Simulation summary

Compound & System & Method & Remark & Result \\
\hline
O interstitial in low-density amorphous InGaZnO4 (5.53 g/cm³) & at a site where it rests at charge 0 as a peroxide ion, with O bonded to Zn at 2.05 Å, Zn at 2.05 Å, Zn at 2.35 Å, and O bonded to Zn at 2.14 Å, In at 2.20 Å, In at 2.26 Å & DFT (r2SCAN) & a learned potential made the glass; not checked against measurements, and a related check on crystals missed; the RPA puts such levels lower in energy; one site in one model & E_c − ε(0/2-) 0.82 eV \\
fluorine substituting for oxygen in amorphous indium gallium zinc oxide (In:Ga:Zn = 2:1:3) & 4-fold O site, pre-defect distances 1.98/2.08 Å to Zn and 2.17/2.22 Å to In & HSE06 (relaxed in HSE06) & a learned potential made the glass; not checked against measurements; one site in one model & E_c − ε(+/-) -1.13 eV \\
nitrogen substituting for oxygen in amorphous indium gallium zinc oxide (In:Ga:Zn = 3:1:1) & 4-fold O site, pre-defect distances 2.00/2.06 Å to Zn and 2.12/2.21 Å to In & HISS & a learned potential made the glass; not checked against measurements, and a related check on crystals missed; one site in one model & E_c − ε(+/-) 1.00 eV; ε(+/-) − E_v 2.01 eV \\
O-site vacancy in 2:1 In:Ga amorphous oxide (cation atomic ratio) & model 8 (180 atoms/cell) & HSE06 (relaxed in HSE06) & a learned potential made the glass; not checked against measurements; the RPA puts such levels lower in energy & trap depth below E_C of the (+2/0) level, with the energetically preferred site taken for each charge -0.59 eV \\
O2 interstitial in amorphous In-Zn oxide with a cation ratio of In:Zn = 1:1 & at a site beside a void where it rests at charge 0 as a triplet O2 molecule, with O bonded to Zn at 2.39 Å, and O bonded to Zn at 2.46 Å & DD-PBE0 & a learned potential made the glass; not checked against measurements, and a related check on crystals missed; one site in one model; includes a lasting rearrangement of the glass & E_c − ε(0/2-) 0.75 eV; E_c − ε(-/2-) 0.56 eV \\
oxygen vacancy in amorphous In–Ga–Zn–O (In:Ga:Zn = 2:1:1) & model 6 (171 atoms/cell) & hybrid DFT (HSE06) & a learned potential made the glass; not checked against measurements; the RPA puts such levels lower in energy & trap depth below E_C of the (+2/0) level, with the energetically preferred site taken for each charge -0.36 eV \\
Cl-doped amorphous Ga-Zn-O (one Cl_O, Ga:Zn = 1:2) & O site originally coordinated by Ga (1.89 Å) and three Zn (1.96, 2.01 and 2.02 Å) & HISS & a learned potential made the glass; not checked against measurements; one site in one model; the ion has left its site, so it's more like an interstitial near a neutral vacancy; includes a lasting rearrangement of the glass & E_c − ε(+/-) -0.12 eV \\
N-doped amorphous In-Zn-O (one N_O, In:Zn = 5:1) & O site originally coordinated by three In atoms at 2.04, 2.07 and 2.11 Å & HISS & a learned potential made the glass; not checked against measurements, and a related check on crystals missed; a single hole may be bound too weakly; one site in one model & donor ionization energy (+/0) 0.46 eV; E_c − ε(0/-) 0.04 eV; ε(+/0) − E_v 2.29 eV; acceptor ionization energy (0/-) 2.71 eV \\